First-principles data

Task: estimate the ωB97M-V//r²SCAN+rVV10 result for the reaction O-H* + BCl3 → O-BCl2* + HCl on amorphous SiO2 film surface with an areal OH density of 4.1/nm² (simulation cell cross-section 1.45 nm²) (remark: r2SCAN+rVV10 missed its lab check on barriers; one patch of a glass that a learned potential made; the slab has a lower form).
Answer: activation energy from the adsorbed state 0.37 eV and transition-state energy relative to the separated reactants -0.43 eV